TiFe₅Si₄ (space group Immm, #71) was studied in GGA-PBE, where its ρ equals 6.70 g/cm3, its energy relative to competing phases equals 5 meV atom⁻¹, its energy of cohesion equals 5.39 eV atom⁻¹ and its D(E_F) equals 0.16 per eV per atom.
LiBi₂SbO₆ (space group R3, #146) was studied in r2SCAN+rVV10, where its magnetization M equals 0.00 Bohr magnetons per atom.